First-principles data

Calculations on ordered Cs₀.₇₅Rb₀.₂₅AsO₂ (Pm) with DFT (r2SCAN) yield a Rb–neighbour distance averaged over the 8 closest atoms of 3.171 Å and a Cs–neighbour distance averaged over the 8 closest atoms of 3.188 Å.